compound  symmetry  system  functional  remark  ⟨d(S–O)⟩ over 2 O neighbors of the defect S [Å]  length of the shortest Be–O bond at the defect center [Å]
β-gallium sesquioxide  #12  Be(Ga)-S(O), charge +3, at a 6-fold site of Ga and a 4-fold site of O, C1 but nearly Cs symmetry  PBEsol at r2SCAN's lattice  the structure may be metastable in r2SCAN  1.586  1.586